| compound | symmetry | system | method | remark | result |
|---|---|---|---|---|---|
| reaction Al(CH3)2Cl* → Al(CH3)Cl* + CH3* on Al-terminated θ-CuAl2(001) precovered with 2.2 Me-amd per nm² | - | 1.83 nm² cell, Me-amd: N,N'-dimethylacetamidinate | RPBE//rev-vdW-DF2 | the layer has a lower arrangement that the search missed; the barrier may be too high, as the path starts above the reactants' lowest state; counts from the reactant's rearranged layer; the top may be too high, as its layer is in a higher form than the reactant's; the clean surface's cell may differ in width | energy of the transition state less that on the clean surface, both relative to the gas 1.44 eV |
| amorphous In-Ga oxide (In:Ga = 1:5) | - | O atom (bonded to 2 Ga; 3.89 Å from the defect) at interstitial H (charge +1; as a hydroxyl; nearest metals Ga at 2.4 Å, Ga at 2.5 Å, Ga at 2.6 Å, In at 2.8 Å and Ga at 2.8 Å) | HSE06 on r2SCAN geometries | such values missed their lab check; a learned potential made the glass | quadrupole coupling C_Q of ¹⁷O 4.67 MHz |
| Si(110) with a monolayer of H in on-top sites (one per top-layer Si) | - | one impact of a neutral 25 eV Ar atom, incident along the normal, on a line that passes 1.30 Å from H 1.2 Å above the top and 1.31 Å from Si at the top, slab at 0 K, depths below the host's highest atom, negative above it | r2SCAN molecular dynamics | one trajectory, not a mean | depth of the projectile (at 42.4 fs) -0.02 Å; depth of the projectile (at 50.9 fs) 0.48 Å; depth of the projectile (at 61.2 fs) 0.93 Å; depth of the projectile (at 102.8 fs) 1.07 Å; depth of the projectile (at 207.5 fs) 0.27 Å; depth of the projectile (at 304.3 fs) -1.92 Å |
| InGaZnO4 | P2/m | vacancy–W complex (VGa–WIn), Ga and Zn ordered in rows, charge -1, spin 1/2, on the In site with 6 O at a mean 2.19 Å, about C1 symmetry, nucleus: Ga with 5 O at 1.79 to 2.14 Å, 3.62 Å from the atom with the most spin | DD-PBE0 on HSE06 geometries | sensitive to the k-mesh | net spin on the atom (in its Voronoi cell) 0.003 electrons |
| AlAs(110) (clean surface) | - | reaction Be (adatom) + Al (top layer) → Be (top layer) + Al (adatom) (incorporation of an adatom), 1.36 nm² cell | rev-vdW-DF2//r2SCAN+rVV10 | not checked against measurements | incorporation energy (negative if favourable) -0.93 eV |
| monoclinic HfO2(-111) hydroxylated to 2.3 bridged and 2.3 terminal OH groups/nm² | - | surface O atom (bonded to H and Hf, and to Ga of the adsorbate; 0.1 Å above the adsorbate-free surface's top heavy atom) beside the adsorbed product of the step O-H* + GaEt3 → O-GaEt2* + C2H6, coverage 0.76 per nm² | r2SCAN+rVV10 | the product may have lower forms | bond length O-H 0.97 Å; bond length O-Hf 2.13 Å; bond length O-Ga (to the adsorbate) 1.97 Å |
| wurtzite GaN | - | vacancy–Mg complex (VN–MgGa), net spin 0 μB at charge +2 and 1 μB at charge +1 | DD-r2SCAN + one-dimensional multiphonon theory with HSE06 coupling | one charge is never the lowest (negative U); other routes probably dominate; such values missed their lab check badly, and real capture can be far faster | direct multiphonon capture cross-section at 300 K (electron capture at charge +2) 2.8e-20 cm² |
| solid C18H45B3N6 (SMILES CC(C)N(B1NB(N(C(C)C)C(C)C)NB(N(C(C)C)C(C)C)N1)C(C)C) | - | molecular crystal, space group Cc, 2 formula units per primitive cell | rev-vdW-DF2 | - | density 1.032 g/cm³; lattice constant along the unique axis 11.391 Å; lowest optical phonon wavenumber at Γ 20 cm-1 |